First-principles data

ZrHfN2 [#164], +1.5% [11-20] uniaxial strain, lateral dimensions fixed
functional: PBEsol
density of states within about 0.2 eV of the Fermi energy: 0.274 states/eV per atom

Ga5CoTi [#123], uniaxial strain ε = -2% along [001]
functional: rev-vdW-DF2
density of states within about 0.2 eV of the Fermi energy: 0.436 states/eV per atom
elastic strain energy: 2.796 meV/atom
σ (uniaxial, tension positive): -2.717 GPa

CdGeN2 [P3m1], on the lattice of ZnGeN2
functional: RPBE
density of states within about 0.2 eV of the Fermi energy: 0.088 states/eV per atom

Ru2SrBaO6 [#44]
functional: revTPSS
density of states within about 0.2 eV of the Fermi energy: 0.322 states/eV per atom
DOS spin polarization near E_F: -51.58 %
maximum site-projected spin moment: 1.316 μ_B

SiAl5 [C2/m], on the lattice of GaAl5
functional: optB88-vdW
remark: doubtful
density of states within about 0.2 eV of the Fermi energy: 0.435 states/eV per atom

MoZrS4 [#187], uniaxial strain ε = +1.5% along [11-20]
functional: RPBE
remark: doubtful
density of states within about 0.2 eV of the Fermi energy: 0.168 states/eV per atom

CdSiSeTe2, ultrathin sheet, uniaxial strain ε_yy = +0.5%, y in-plane and ⊥ shortest lattice vector
functional: PBE
remark: doubtful
density of states within about 0.2 eV of the Fermi energy: 0.369 states/eV per atom

LaLuFe2O6 [R32]
functional: LDA
density of states within about 0.2 eV of the Fermi energy: 0.651 states/eV per atom
DOS spin polarization near E_F: -57.40 %
maximum site-projected spin moment: 2.219 μ_B

beta-In2Se3 [R-3m], on the lattice of Sb2Se3
functional: PBE+D3(BJ)
remark: doubtful
density of states within about 0.2 eV of the Fermi energy: 0.079 states/eV per atom

TiNbSi2 [Cmmm], -2.4% biaxial strain in the (001) plane
functional: WC
density of states within about 0.2 eV of the Fermi energy: 0.554 states/eV per atom

PbSi [#119]
functional: r2SCAN
density of states within about 0.2 eV of the Fermi energy: 0.452 states/eV per atom
average v_F: 12.09 10⁵ m/s

Ga2Zn3Ag3 [#187]
functional: rev-vdW-DF2
density of states within about 0.2 eV of the Fermi energy: 0.238 states/eV per atom